Calculated properties

According to HSE06 ΔSCF on r²SCAN+rVV10 geometries, a C atom (in a molecule with no bond to the surface; bonded to 3 H and N; one of 4 alike) of intact adsorbed Zr(NEtMe)4 on (0001) surface of β-Si3N4 with NH2 and NH coverages of 6.0 and 6.0 nm⁻² (coverage 0.67 per nm²) (remark: its lab check passed, but had no case like this) has a BE(C 1s) relative to E_vac of the surface prior to adsorption (single-line experimental calibration) of 289.69 eV. At the PBEsol ΔSCF on r²SCAN+rVV10 geometries level, a C atom (bonded to 3 H and N; C-N 1.44 Å; one of 4 alike) of intact adsorbed Sn(NMe2)4 on clean (110) surface of tungsten (coverage 0.88 per nm²) (remark: its lab check passed, but had no case like this; at best metastable, as a reacted form is lower) shows a C 1s BE (vs. E_F, one-point calibration to experiment) of 285.03 eV.